- Sn₂MnNiO₆ (R3̄, rhombohedral): r2SCAN+U overpotential of oxygen evolution 0.58 V, free energy of the step from OH to O 1.81 eV, free energy of adsorbed OH 0.92 eV
- MnCuO₂ (C2/m, monoclinic): r2SCAN overpotential of oxygen evolution 0.66 V, free energy of the step from OH to O 1.89 eV, free energy of adsorbed OH 0.71 eV, distance from 1.6 eV of the free energy of the step from OH to O 0.29 eV
- angelellite (Fe₄O₁₁As₂): r2SCAN overpotential of oxygen evolution 0.66 V, free energy of the step from OH to O 1.89 eV, free energy of adsorbed OH 1.84 eV, distance from 1.6 eV of the free energy of the step from OH to O 0.29 eV
- Cu2FeGaO4 (P2/m): r2SCAN overpotential of oxygen evolution 0.50 V, free energy of the step from OH to O 1.47 eV, free energy of adsorbed OH 0.95 eV, distance from 1.6 eV of the free energy of the step from OH to O 0.13 eV